First-principles data

| compound | symmetry | system | method | remark | energy of formation [eV] |
|---|---|---|---|---|---|
| CoPdNi2 | Cm | neutral Ni-on-Co antisite (Ni_{Co}), 36-atom host supercell, chemical potentials taken from the elemental phases | r2SCAN+rVV10 | doubtful: it includes the strain energy of another functional's geometry | 0.18 |
| Mg3ZnO4 | C2/c | neutral vacancy on the Mg sublattice (V_{Mg}) (site 1 of 2), 32-atom host supercell, chemical potentials taken from the elemental phases | HSE06 | doubtful: it includes the strain energy of another functional's geometry | 9.77 |